First-principles data

Q: What does HSEsol give for a 2D slab of As1 Sb1 Se1 Te2?
A: The calculated lowest direct band-gap energy E_dir is 0.920 eV.

Q: What does DFT (PBEsol) give for Mg1 Mo2 Nb1 in P2/m?
A: The N(E) within ~0.2 eV of E_F is 0.736 states/eV per atom and the ⟨v_F⟩ is 4.019 10⁵ m/s.

Task: estimate the GFN1-xTB (tight binding) result for NbReMo2Se8 in Imm2 (remark: doubtful: it relaxed to a cell whose proportions differ from the given one's by over 8%).
Answer: electron effective mass m* 1.98 m₀

Q: What does PET-OMAD-S (machine-learned potential) give for Au1 Sb4 in C2/c?
A: The volume is 26.4 Å3/atom.